Computed values

Task: estimate the r2SCAN result for an O atom (bonded to 2 Ga and 1 Zn; 1.68 Å from the defect) at interstitial H (charge +1; as a hydroxyl; nearest metals Ga at 2.5 Å, Ga at 2.6 Å, Zn at 2.6 Å, In at 2.7 Å and Ga at 2.9 Å) in underdense amorphous InGaZnO4 of density 5.24 g/cm³ (remark: not checked against measurements; a learned potential made the glass; without the cell's charged background, about 0.2 eV higher per unit of positive charge; with the core hole its sign may differ).
Answer: O 1s XPS binding energy shift (initial-state approximation) referenced to the mean of all O sites in the defect-free film 0.51 eV and defect-induced initial-state shift in the O 1s binding energy of the same atom 0.60 eV